Computed values

[r²SCAN] tricobalt carbide (Pnma, orthorhombic), isolated Al impurity: enthalpy of solution of Al = -0.59 eV, solution enthalpy ΔH_sol of Al at the solid solubility limit = 0.48 eV, Al-induced volume change per dopant atom = 2.1 Å³
[r²SCAN] CoGaGe2 (Cmcm, orthorhombic), isolated Al impurity: enthalpy of solution of Al = -0.99 eV, solution enthalpy ΔH_sol of Al at the solid solubility limit = -0.12 eV, Al-induced volume change per dopant atom = -3.1 Å³
[r²SCAN] MgNiSi2 (P2_1/m, monoclinic), isolated Al impurity: enthalpy of solution of Al = -0.13 eV, solution enthalpy ΔH_sol of Al at the solid solubility limit = 0.66 eV, Al-induced volume change per dopant atom = 3.6 Å³
[r²SCAN] tetragonal tungsten disilicide (I4/mmm, tetragonal), isolated Al impurity: enthalpy of solution of Al = -0.50 eV, solution enthalpy ΔH_sol of Al at the solid solubility limit = -0.22 eV, Al-induced volume change per dopant atom = 2.0 Å³
[r²SCAN] Ta3B2 (P4/mbm, tetragonal), isolated Al impurity: enthalpy of solution of Al = 0.66 eV, solution enthalpy ΔH_sol of Al at the solid solubility limit = 1.22 eV, Al-induced volume change per dopant atom = -3.1 Å³
[r²SCAN] ScTiN2 (R-3m), dilute Al solute: enthalpy of solution of Al = -1.21 eV, solution enthalpy ΔH_sol of Al at the solid solubility limit = 1.02 eV, Al-induced volume change per dopant atom = -1.8 Å³
[r²SCAN] TiFeGe2 (Pbam, orthorhombic), isolated Al impurity: enthalpy of solution of Al = -0.56 eV, solution enthalpy ΔH_sol of Al at the solid solubility limit = -0.28 eV, Al-induced volume change per dopant atom = -0.7 Å³
[r²SCAN] CoIr2 (Immm), dilute Al solute: enthalpy of solution of Al = -1.58 eV, solution enthalpy ΔH_sol of Al at the solid solubility limit = 0.49 eV, Al-induced volume change per dopant atom = -0.8 Å³
[r²SCAN] Hf3Si2 (P4/mbm, tetragonal), isolated Al impurity: enthalpy of solution of Al = -0.08 eV, solution enthalpy ΔH_sol of Al at the solid solubility limit = 0.43 eV, Al-induced volume change per dopant atom = 4.0 Å³, solute–vacancy binding energy of aluminum = -0.26 eV
[r²SCAN] GaTi8N4 (I4/m, tetragonal), isolated Al impurity: enthalpy of solution of Al = -1.02 eV, solution enthalpy ΔH_sol of Al at the solid solubility limit = -0.24 eV, Al-induced volume change per dopant atom = 0.9 Å³